r2SCAN gives orthorhombic tantalum niobium tungsten oxide Ta2NbWO8 (Pmmm, orthorhombic) (remark: doubtful: the cell and its end members may not have kept one structure) a TaNbO4–TaWO4 mixing energy (Pmmm endmembers as reference) of 6.657 meV/atom.